Computed values

Compound & Space group & Method & E$_{f}$ [eV/atom] \\
\hline
AlB$_{4}$P$_{4}$Sb & I$\bar{4}$ & LDA & -0.21 \\